DFT results

## amorphous ternary oxide containing gallium and zinc in a mole ratio of 1 to 1, Ga atom (bonded to 4 O; 3.99 Å from the defect) at an O vacancy holding one H (charge +1; as H on metal; the missing O was bonded to 3 Ga; nearest metals Ga at 1.9 Å, Ga at 2.4 Å, Ga at 2.8 Å, Zn at 2.9 Å and Zn at 3.4 Å)
LAK on r2SCAN geometries results
remark: such values missed their lab check; a learned potential made the glass
⁷¹Ga C_Q: 15.0 MHz

## first transition state in the aqueous cleavage of the Ge-Ge bond of Ge(GeH3)(OH)2-GeH3 (a cluster model of germanium) by HF, 6 further explicit waters, etchant at 1 mol/L, associative path; at this point: Ge-F forms
B3LYP-D4/C-PCM results
r(Ge–Ge_leaving): 2.434 Å
abs(ν_imag): 53 cm⁻¹
incipient Ge–F bond length: 2.504 Å
angle between the incoming and leaving groups at the reaction center: 80 deg

## PdSi (space group Pnma), suspended (100)-oriented film, 0.84 nm in thickness,, 12-atomic-layer slab, both surfaces Si-terminated, unrelaxed spacing of 0.97 Å to the subsurface Pd layer, T = 300 K, transport along [010]
r2SCAN meta-GGA results
remark: not checked against measurements
width-normalized ballistic conductance at ΔEF = -0.2 eV: 5.91 G₀/nm
width-normalized ballistic conductance at ΔEF = -0.1 eV: 5.35 G₀/nm
width-normalized ballistic conductance at ΔEF = +0.1 eV: 5.25 G₀/nm
width-normalized ballistic conductance at ΔEF = +0.2 eV: 5.18 G₀/nm

## O vacancy with added NH near the interface of monoclinic HfO2(001) on amorphous SiO2, z = 2.0 Å into amorphous SiO2, with z = 0 at interface 1
HSE06 hybrid DFT results
remark: one site in one model; this method missed its lab check
one third of the trace of the 14N hyperfine tensor A, atom with the most spin, charge state +1: 30.1 MHz

## clean θ-TaN(0001) slab terminated in Ta, ordered monolayer of the amine C12H27N (R-NH2 → RNH2*, R = dodecyl), packing density 5.38 molecules/nm², 2 per supercell
BEEF-vdW on rev-vdW-DF2 geometries results
remark: this kind of calculation missed its lab check; such changes were mostly too negative
work function shift relative to the uncoated surface: -3.10 eV

## Al(CH2CHCH2) adsorbed on Al-terminated NiAl(100)
optB88-vdW//rev-vdW-DF2 results
remark: the same calculation in rev-vdW-DF2 missed its lab check; some starts fell apart, so it may be short-lived
E_form (ref. Al(s), CH4(g), H2(g)): 1.53 eV

## single-layer PtS2 stacked on polar single-layer Ga2Te3 with the α-In2Se3 structure, 2×2 overlayer on a (√3×√3)R30° polar substrate strained to fit, tetrahedral side up, substrate P↑ (toward PtS2)
HSE06 on r2SCAN+rVV10 geometries results
remark: not checked against measurements
valence band maximum relative to the vacuum above (at 0.47 of the way from Γ to K in the supercell's folded zone): -4.721 eV
fraction of the VBM probability density in layer 1 from the bottom: 100 %
fraction of the VBM probability density in layer 2 from the bottom: 0.00 %
conduction-band minimum relative to the vacuum above (M point, folded supercell BZ): -4.352 eV
projected weight of the lowest-energy conduction band state on layer 1 from the bottom: 3 %
projected weight of the lowest-energy conduction band state on layer 2 from the bottom: 97 %

## otherwise uncovered (110) surface of InSb, reaction AsH3(g) + Cl* → AsH2* + HCl(g) (exchange with a surface group; the molecule's H atom bonds to the surface group's Cl atom, and the rest of the molecule stays on the surface) at a surface In atom, with an H-terminated Sb neighbour, 1.80 nm² supercell
transition-state theory on HSE06-D3(BJ)//r2SCAN+rVV10 results
remark: not checked against measurements; a higher saddle may lie on the way; the barrier may be largely the molecule's release from another site
decadic logarithm of the rate per available site in 1/s, from the gas phase over the barrier, at 1 Torr and 300 °C: -7.3
decadic logarithm of the rate per available site in 1/s, from the gas phase over the barrier, at 1 Torr and 400 °C: -5.8
decadic logarithm of the rate per available site in 1/s, from the gas phase over the barrier, at 1 Torr and 500 °C: -4.6
log10 k (s⁻¹) for barrier crossing from the adsorbed state, 300 °C: -4.1
log10 k (s⁻¹) for barrier crossing from the adsorbed state, 400 °C: -1.6
log10 k (s⁻¹) for barrier crossing from the adsorbed state, 500 °C: 0.3